MgAg2SiTe4 [No. 121] was studied in phonons at Γ and the response to a field (r2SCAN), where its static dielectric constant εs (AMSET input) equals 9.9 and its polar phonon effective energy ħω_eff equals 27 meV.
Ca4As2S [No. 122] was studied in phonons at Γ and the response to a field (r2SCAN+rVV10), where its static dielectric constant εs (AMSET input) equals 18.4 and its polar phonon effective energy ħω_eff equals 30 meV.
Al2Zn2S5 [No. 5] (temperature: 300, bands: hse06, carriers: electrons, doping: 19) was studied in phonons at Γ and the response to a field (r2SCAN), where its static dielectric constant εs (AMSET input) equals 7.8 and its polar phonon effective energy ħω_eff equals 41 meV.
Within phonons at Γ and the response to a field (r2SCAN), GaCsS2-mC16 is found to have a static dielectric constant εs (AMSET input) of 7.8 and a polar phonon effective energy ħω_eff of 17 meV.